{"formula": "Nb₂N", "sg": "P3̄1m", "case": "interstitial Cl diffusion, ground state Cl on an N site with that N atom ejected, highest saddle for diffusion in the (001) plane, Cl coordinated by 6 Nb and 4 N", "xc": "r2SCAN", "remark": "rough, from a coarse k-mesh", "relaxation volume ΔV_rel [Å³]": 15.1}